Simulation summary

| formula | symmetry | functional | E_f [eV per atom] |
|---|---|---|---|
| Ga3P2Sb | #8 | GGA-PBEsol | -0.25 |
| LiRbSe | #129 | GGA-PBEsol | -1.20 |
| Zn2CdSeTe2 | #3 | SCAN+rVV10 | -0.40 |
| AuYBa2O6 | #225 | DFT-LDA | -2.53 |
| VYS4 | #88 | HSE | -1.26 |
| Al2Mo3Ru3 | #155 | SCAN | -0.25 |
| InAl2 | #12 | GGA-PBEsol | 0.14 |
| Si3Te4 | R-3m | r2SCAN+rVV10 | 0.10 |